Computed values

DFT-PBEsol predicts that ordered AlAs0.5P0.5 (space group P-4m2) has a V/N of 21.6 A^3/atom.
DFT (LDA) gives Nb-site Zr (6-fold site) in InNb4C3 (space group P6_3/mmc) (4.17% Zr-doped) a DOS within ~0.4 eV of E_F of 0.258 states/eV per atom.
rVV10 predicts that a sheet of Bi3SbTe6 (space group Cm) (1 layer) has an IP of 5.46 eV.
HSE06@PBE predicts that a film, in (10-10) orientation, of InAs (approximately 8 Å thick, with N on the outermost As sites) has a computed E_g of 0.58 eV.
WC predicts that Bi substituting for Ti in a sheet of HfZrTiSe6 (1 in 4) has an E_vac − E_F of 5.69 eV.
DFT (LDA) gives a neutral Sn interstitial in α-SnO (space group P4/nmm) (32-atom cell) a DOS within ~0.4 eV of E_F of 0.163 states/eV per atom.
DFT-r2SCAN gives YSi2 (space group P6/mmm) (remark: doubtful: it includes the strain energy of another functional's geometry) a ΔH_f of -0.56 eV per atom.
HSE06@PBE gives a 2D sheet of ordered InSe0.5S0.5 (space group P-3m1) (thickness 1 layer) (remark: doubtful) an IP of 6.78 eV.
DFT (LDA) predicts that the (001) surface of NaAsF6 (space group Fm-3m) (8.1 Å slab) has an IP of 10.17 eV.
DFT (LDA) predicts that a 2D sheet of ordered GeS0.5Se0.5 (space group P2_1/m) (3 layers thick) has an electron affinity (EA) of 3.89 eV.
DFT-PBEsol predicts that a 2D sheet of Si4H (outermost H replaced by Cl) has an electron affinity (EA) of 4.95 eV.
DFT-PBE predicts that the (100) surface of NaGeNO (space group Pca21) (11.2 Å film) (remark: doubtful: it includes the strain energy of another functional's geometry) has a surface energy of 0.98 J/m².